DFT results

We ran PET-OMat-S (machine-learned potential) on Mo<sub>2</sub>P<sub>3</sub> (space group C2/m) (remark: without LO-TO splitting) and found that its highest zone-center phonon frequency is 455 cm-1.
When Pt2Al (space group Pnma) (+0.5% biaxial strain in the (100) plane) is calculated with PET-OMat-S (machine-learned potential), the volume is 15.0 Å³/atom.
When Ti<sub>3</sub>Nb (space group Pmmn) (+1.5% shear deformation between [100] and [010]) is calculated with PET-OMat-S (machine-learned potential), the energy relative to the unstrained cell is 0.284 meV/atom and the shear stress is 0.330 GPa.
When AgIn<sub>2</sub>F<sub>7</sub> (space group R-3m) is calculated with HSE (remark: doubtful: two programs disagree under PBEsol), the computed band gap is 2.88 eV.